We ran optB88-vdW on Mg<sub>4</sub>PtCu(100) in #97 (9.6 Å thick film) and found that its density of states within about 0.2 eV of the Fermi level is 0.406 states/eV per atom.

We ran r2SCAN on a Si substitutional on Al (5-fold site) in La<sub>2</sub>Zn<sub>5</sub>Al<sub>3</sub> in #21 (on 1 of 9 sublattice sites) and found that its density of states within about 0.4 eV of the Fermi level is 0.386 states/eV per atom.

When the (111) surface of Rb2WBr6 in Fm-3m (11.9 Å film) is calculated with r2SCAN, the work function is 4.24 eV.

When K<sub>2</sub>SBr<sub>5</sub>Cl in #107 is calculated with PBEsol, the volume is 28.7 Å³/atom.